Computed values

When Mn at the Σ11 (113)[1-10] symmetric tilt grain boundary in fcc Ir (1.17 solute atoms per nm²) is calculated with r2SCAN (remark: this method missed its lab check), the strongest-binding-site segregation energy, relative to the most stable site in bulk Ir (negative if bound) is -0.11 eV.